When a Sb-on-Nb substitution in palmierite-type Nb2Ba3O8 (R-3m) (1/4 substitution) is calculated with mBEEF (remark: doubtful: it includes the strain energy of another functional's geometry), the substitutional energy is 5.48 eV.